compound  space group  case  method  remark  result
ZrNbN2  I41/amd  +3% biaxial strain in the (001) plane, other dimensions held  LDA  -  density of states at the Fermi level 0.479 states/eV per atom; mean in-plane stress, positive in tension 19.89 GPa
orthorhombic ZrTa3C4  Pmmm  -  optB86b-vdW  doubtful: the k-mesh, or the interpolation on it, may be too coarse  density of states at the Fermi level 0.359 states/eV per atom